DFT results

Be,O-codoped wurtzite GaN with 4.17% of the cation sites occupied by Be and 4.17% of the anion sites by O, zero pressure, one Ga46Be2N46O2 SQS, single-domain state; r²SCAN+rVV10 (remark: not checked against measurements); elastic constant C11: 344 GPa; elastic constant C12: 125 GPa; elastic constant C13: 94 GPa; elastic constant C33: 399 GPa; elastic constant C44: 94 GPa
ZrO2 in space group Pca2₁ (No. 29), stress-free, single domain, axis 1 the long one and 3 along the polarization as counted from fluorite; r²SCAN (remark: not checked against measurements); elastic constant C11: 357 GPa; elastic constant C22: 388 GPa; elastic constant C33: 381 GPa; elastic constant C23: 126 GPa; elastic constant C13: 103 GPa; elastic constant C12: 137 GPa
wurtzite AlN with Y on 33.3% of the cation sites, (0001) film at 0% biaxial strain, one quasi-random Al32Y16N48 cell, single domain; r²SCAN (remark: not checked against measurements); elastic constant C11: 255 GPa; elastic constant C12: 130 GPa; elastic constant C13: 120 GPa; elastic constant C33: 227 GPa; elastic constant C44: 77 GPa
wz-AlN:Ca,Hf with 16.7% Ca and 16.7% Hf as percentages of all cation sites, (0001) thin film under +1% biaxial strain, one quasirandom Al32Ca8Hf8N48 supercell, monodomain state; GGA-PBEsol (remark: not checked against measurements); elastic constant C11: 251 GPa; elastic constant C12: 123 GPa; elastic constant C13: 111 GPa; elastic constant C33: 186 GPa; elastic constant C44: 83 GPa
wz-AlN:Mg,Ge with 8.33% Mg and 8.33% Ge as percentages of all cation sites, zero pressure, one Al40Mg4Ge4N48 SQS, single-domain state; GGA-PBEsol (remark: not checked against measurements); elastic constant C11: 355 GPa; elastic constant C12: 130 GPa; elastic constant C13: 102 GPa; elastic constant C33: 331 GPa; elastic constant C44: 104 GPa
wurtzite Al0.67Sc0.33N with 8.33% of the anions replaced by P, zero pressure, one Al32Sc16P4N44 SQS, single-domain state; r²SCAN (remark: not checked against measurements); elastic constant C11: 289 GPa; elastic constant C12: 141 GPa; elastic constant C13: 111 GPa; elastic constant C33: 241 GPa; elastic constant C44: 89 GPa
Sc-doped polar orthorhombic ZrO2 (Pca2₁) with Sc on 6.25% of cation sites and charge-compensating vacancies on 1.56% of O sites, biaxially strained (-1%) (001) film, one Zr30Sc2O63 special quasi-random supercell, monodomain state, direction 1 the long axis and direction 3 the polar axis, with P measured from fluorite; r²SCAN (remark: not checked against measurements); elastic constant C11: 384 GPa; elastic constant C22: 386 GPa; elastic constant C33: 397 GPa; elastic constant C23: 137 GPa; elastic constant C13: 118 GPa; elastic constant C12: 163 GPa
wurtzite GaN with 2.08% of the anions replaced by As, fully relaxed Ga48N47As supercell, single-domain; LDA (remark: not checked against measurements); elastic constant C11: 356 GPa; elastic constant C12: 134 GPa; elastic constant C13: 98 GPa; elastic constant C33: 398 GPa; elastic constant C44: 94 GPa
Er-doped polar orthorhombic HfO2 (Pca2₁) with Er on 6.25% of cation sites and charge-compensating vacancies on 1.56% of O sites, biaxially strained (0%) (001) film, one Hf30Er2O63 special quasi-random supercell, monodomain state, direction 1 the long axis and direction 3 the polar axis, with P measured from fluorite; GGA-PBEsol (remark: not checked against measurements); elastic constant C11: 372 GPa; elastic constant C22: 381 GPa; elastic constant C33: 378 GPa; elastic constant C23: 128 GPa; elastic constant C13: 118 GPa; elastic constant C12: 149 GPa
polar orthorhombic (Pca21) ZrO2 with Ca on 3.12% of the cation sites and compensating vacancies on 1.56% of the O sites, (111) film at +1% biaxial strain, one quasi-random Zr31CaO63 cell, single domain, axis 1 the long one and 3 along the polarization as counted from fluorite; GGA-PBEsol (remark: not checked against measurements); elastic constant C11: 321 GPa; elastic constant C22: 356 GPa; elastic constant C33: 356 GPa; elastic constant C23: 119 GPa; elastic constant C13: 101 GPa; elastic constant C12: 127 GPa
wurtzite-structure GaN with 8.33% of its cation sites occupied by Lu, (0001) thin film under -3% biaxial strain, one quasirandom Ga44Lu4N48 supercell, monodomain state; r²SCAN+rVV10 (remark: not checked against measurements); elastic constant C11: 372 GPa; elastic constant C12: 174 GPa; elastic constant C13: 124 GPa; elastic constant C33: 409 GPa; elastic constant C44: 77 GPa
wurtzite-structure GaN with 8.33% of its cation sites occupied by Gd, (0001) thin film under -2% biaxial strain, one quasirandom Ga44Gd4N48 supercell, monodomain state; GGA-PBEsol (remark: not checked against measurements); elastic constant C11: 326 GPa; elastic constant C12: 151 GPa; elastic constant C13: 114 GPa; elastic constant C33: 351 GPa; elastic constant C44: 74 GPa
wurtzite-structure GaN with 16.7% of its cation sites occupied by Y, zero pressure, one Ga40Y8N48 SQS, single-domain state; r²SCAN+rVV10 (remark: not checked against measurements); elastic constant C11: 288 GPa; elastic constant C12: 135 GPa; elastic constant C13: 115 GPa; elastic constant C33: 283 GPa; elastic constant C44: 76 GPa
wurtzite GaN with Zn on 8.33% of the cation sites and Hf on 8.33% of the cation sites, stress-free, one quasi-random Ga40Zn4Hf4N48 cell, single domain; r²SCAN+rVV10 (remark: not checked against measurements); elastic constant C11: 330 GPa; elastic constant C12: 139 GPa; elastic constant C13: 109 GPa; elastic constant C33: 336 GPa; elastic constant C44: 86 GPa
polar orthorhombic (Pca21) ZrO2 with Ge on 6.25% of the cation sites, (001) film at -2% biaxial strain, one quasi-random Zr30Ge2O64 cell, single domain, axis 1 the long one and 3 along the polarization as counted from fluorite; GGA-PBEsol (remark: not checked against measurements); elastic constant C11: 390 GPa; elastic constant C22: 374 GPa; elastic constant C33: 398 GPa; elastic constant C23: 144 GPa; elastic constant C13: 125 GPa; elastic constant C12: 174 GPa
wurtzite Al0.67Sc0.33N with B on 12.5% of the cation sites, stress-free, one quasi-random Al26Sc16B6N48 cell, single domain; r²SCAN (remark: not checked against measurements); elastic constant C11: 293 GPa; elastic constant C12: 147 GPa; elastic constant C13: 121 GPa; elastic constant C33: 185 GPa; elastic constant C44: 97 GPa